Q: What does DFT (r2SCAN) give for interfacial gallium impurity on silicon lattice sites, TiN(001) on Si(001) (sheet concentration of 0.67×10¹⁴ atoms/cm²) (remark: an idealized interface; this method failed its lab check)?
A: The solute segregation energy ΔE$_{seg}$ referenced to a bulk-like site in Si is -1.19 eV and the electron Schottky barrier height shift, doped minus undoped is 0.06 eV.

Q: What does r²SCAN with HSE06 band edges give for EuSi$_{2}$/Ga$_{2}$AsSb(001) (remark: this method failed a lab check: a barrier's change between two contacts on one III–V crystal; this method failed a lab check: a barrier's change between two nitrides or other such compounds on Si or Ge)?
A: The n-SBH is -0.11 eV and the p-SBH is 0.52 eV.

Task: estimate the DFT (r2SCAN) result for Pd$_{2}$Ge/InGaAs$_{2}$(001).
Answer: interface energy E$_{int}$ 0.97 J/m2

Q: What does DFT (r2SCAN) give for TiGa$_{3}$/AlGaN$_{2}$(000-1)?
A: The interface energy E$_{int}$ is 0.58 J/m2.

Q: What does a dielectric-dependent hybrid+SOC give for the interface of BaZr$_{0.5}$Ti$_{0.5}$O$_{3}$ with K$_{0.5}$Na$_{0.5}$Ta$_{0.75}$Nb$_{0.25}$O$_{3}$, (001) orientation, at the in-plane lattice constant of La$_{0.5}$Y$_{0.5}$ScO$_{3}$?
A: The valence band discontinuity ΔE$_{v}$ (positive if higher in BaZr$_{0.5}$Ti$_{0.5}$O$_{3}$) is 0.062 eV, the theoretical bandgap of BaZr$_{0.5}$Ti$_{0.5}$O$_{3}$ is 4.117 eV and the theoretical bandgap of K$_{0.5}$Na$_{0.5}$Ta$_{0.75}$Nb$_{0.25}$O$_{3}$ is 3.509 eV.

Task: estimate the r²SCAN+rVV10 result for Au(001) on LiYF4(112) (scheelite structure).
Answer: interfacial distance 2.34 Å

Q: What does r²SCAN+rVV10 give for Pt(111) on YF$_{3}$(111) (β-YF3 structure) (remark: this method failed a lab check: a work of adhesion's change between two substrates)?
A: The work of separation is 0.56 J/m2, the effective work of adhesion min(W$_{sep}$, 2γ_metal) is 0.56 J/m2 and the Young–Dupré contact angle is 137 °.

Task: estimate the r²SCAN+rVV10 with HSE06 band edges result for CdTe(110) grown on Y$_{2}$Si$_{2}$O$_{7}$(010).
Answer: valence band discontinuity ΔE$_{v}$ (positive if higher in CdTe) 2.87 eV and conduction band discontinuity ΔE$_{c}$ (positive if higher in CdTe) -2.46 eV

Q: What does r²SCAN+rVV10 with HSE06 band edges give for a Ti$_{2}$C(111) contact on LiC(112) (remark: this method failed a lab check: a barrier's change between two metals on one substrate)?
A: The n-SBH is 0.51 eV and the p-SBH is 4.14 eV.

Q: What does r²SCAN+rVV10 give for Cu(111) on a TbPO$_{4}$(100) substrate?
A: The shortest interatomic distance across the interface is 2.02 Å and the interface dipole (ID) is 0.39 eV.

Q: What does r²SCAN+rVV10 give for MgAl$_{2}$O$_{4}$(110) on a bcc W(110) substrate (remark: this method missed its lab check)?
A: The bulk static dielectric constant of the film material along the film normal is 7.88 and the bulk electronic dielectric constant of the film material normal to the interface is 2.94.

Task: estimate the r²SCAN+rVV10 result for Ni$_{3}$Si(100) on a NaN$_{3}$(01-12) substrate (remark: this method failed a lab check: work of separation).
Answer: work of separation 0.78 J/m2

Task: estimate the DFT (r2SCAN) result for ScGa$_{2}$/ZnO(10-10).
Answer: interface energy E$_{int}$ -0.72 J/m2

Task: estimate the HSE06+SOC result for the interface of Al$_{0.5}$Ga$_{0.5}$As with AlP, (001) orientation, at the in-plane lattice constant of GaAs$_{0.625}$P$_{0.375}$.
Answer: conduction band discontinuity ΔE$_{c}$ (positive if higher in AlP) -0.581 eV, valence band discontinuity ΔE$_{v}$ (positive if higher in Al$_{0.5}$Ga$_{0.5}$As) 0.802 eV, theoretical bandgap of Al$_{0.5}$Ga$_{0.5}$As 1.820 eV and theoretical bandgap of AlP 2.041 eV

Task: estimate the r²SCAN+rVV10 result for Ti$_{2}$AlC(0001) on a GeSe(100) substrate (remark: this method failed a lab check: work of separation).
Answer: work of separation 3.28 J/m2

Q: What does r²SCAN+rVV10 give for rhombohedral MoS$_{2}$(0001) on an AgInSe$_{2}$(103) substrate?
A: The work of separation is 0.23 J/m2, the shortest interatomic distance across the interface is 3.16 Å and the interface dipole (ID) is -0.03 eV.

Task: estimate the r²SCAN+rVV10 with HSE06 band edges result for AlAs(110) grown on HgCdTe$_{2}$(100) [zincblende (110)].
Answer: valence band discontinuity ΔE$_{v}$ (positive if higher in AlAs) -0.35 eV and conduction band discontinuity ΔE$_{c}$ (positive if higher in AlAs) 1.20 eV

Q: What does a dielectric-dependent hybrid+SOC give for the interface of PbHfO$_{3}$ with BaHf$_{0.75}$Sn$_{0.25}$O$_{3}$, (001) orientation, at the in-plane lattice constant of BaHf$_{0.75}$Sn$_{0.25}$O$_{3}$ (remark: this method failed a lab check: barrier for electrons)?
A: The conduction band discontinuity ΔE$_{c}$ (positive if higher in BaHf$_{0.75}$Sn$_{0.25}$O$_{3}$) is 1.861 eV.

Task: estimate the r²SCAN+rVV10 with HSE06 band edges result for the 2D heterostructure MoSSe/MoSe$_{2}$.
Answer: conduction band discontinuity ΔE$_{c}$ (positive if higher in MoSSe) 0.175 eV

Q: What does a dielectric-dependent hybrid+SOC give for β-Al0.5Ga1.5O3/β-Al0.75Ga1.25O3 on β-Ga2O3(001)?
A: The conduction band discontinuity ΔE$_{c}$ (positive if higher in β-Al$_{0.75}$Ga$_{1.25}$O$_{3}$) is 0.230 eV, the theoretical bandgap of β-Al$_{0.5}$Ga$_{1.5}$O$_{3}$ is 5.391 eV and the theoretical bandgap of β-Al$_{0.75}$Ga$_{1.25}$O$_{3}$ is 5.714 eV.

Task: estimate the r²SCAN+rVV10 result for SrN$_{2}$O$_{6}$(111) on a La$_{4}$Ti$_{3}$O$_{12}$(01-12) substrate.
Answer: work of separation 0.39 J/m2, shortest interatomic distance across the interface 2.47 Å and interface dipole (ID) 1.63 eV

Task: estimate the r²SCAN+rVV10 with HSE06 band edges result for P-3m1 La2O3(0001) on P-3m1 SrMg2N2(0001).
Answer: valence band discontinuity ΔE$_{v}$ (positive if higher in La$_{2}$O$_{3}$) -2.16 eV and conduction band discontinuity ΔE$_{c}$ (positive if higher in La$_{2}$O$_{3}$) 0.17 eV

Task: estimate the r²SCAN+rVV10 result for tetragonal ZrO$_{2}$(100) (distorted by relaxation) on a TiC(100) substrate (remark: an idealized interface; this method failed its lab check).
Answer: reciprocal of the frozen-ion interface capacitance per unit area 2.6 m²/F and clamped-ion EOT penalty 0.9 Å

Q: What does r²SCAN with HSE06 band edges give for Nb$_{3}$Ga/diamond(111) (remark: this method failed its lab check)?
A: The n-SBH is 3.93 eV and the p-SBH is 1.37 eV.